Simulation summary

1. Na2LiNi3O6 (P-1), (001) surface, 18.6 Å film: PBE (remark: doubtful) density of states within about 0.2 eV of the Fermi energy 0.213 states/eV per atom, electron spin polarization in an energy window around E_F 98.98 %
2. Al1 Ge2 Sn1 Y2 (C2/m): AM05 density of states within about 0.2 eV of the Fermi energy 0.404 states/eV per atom
3. 1T-PtSe2, two-dimensional crystal, 3 layers thick: PBE+D3(BJ) (remark: doubtful) density of states within about 0.2 eV of the Fermi energy 0.173 states/eV per atom
4. As1 Si1 Ta1 (P4/nmm): rVV10 density of states within about 0.2 eV of the Fermi energy 0.254 states/eV per atom
5. Ti2ZrCN2 (I4mm), (110) surface, 8.7 Å film: PBEsol density of states within about 0.2 eV of the Fermi energy 0.267 states/eV per atom
6. Ge2 Si2 Ti1 Zr1(100) slab (C2), 8.7 Å thin film: r2SCAN density of states within about 0.2 eV of the Fermi energy 0.415 states/eV per atom
7. Hf2Au, (001) film, about 12 Å thick, with Mn for the outermost Hf: r2SCAN density of states within about 0.2 eV of the Fermi energy 0.502 states/eV per atom, electron spin polarization in an energy window around E_F -6.87 %, maximum spin magnetic moment on a single atom 4.346 μ_B
8. Ba1 Mn2 P2(101) slab (I4/mmm), 3.6 Å thin film: vdW-DF-C09 density of states within about 0.2 eV of the Fermi energy 0.898 states/eV per atom, electron spin polarization in an energy window around E_F -58.31 %, maximum spin magnetic moment on a single atom 2.820 μ_B
9. Te2 Zr1 (P-3m1): PBE+rVV10L density of states within about 0.2 eV of the Fermi energy 0.339 states/eV per atom, mean Fermi speed 5.478 10⁵ m/s
10. rock-salt ZrN(001) slab, 20.5 Å thin film: PBEsol density of states within about 0.2 eV of the Fermi energy 0.345 states/eV per atom
11. rock-salt LuSe(110) slab (Fm-3m), 9.8 Å thin film: PBE density of states within about 0.2 eV of the Fermi energy 0.707 states/eV per atom
12. In1 Li1(110) slab (Pm-3m), 18.9 Å thin film: r2SCAN density of states within about 0.2 eV of the Fermi energy 0.307 states/eV per atom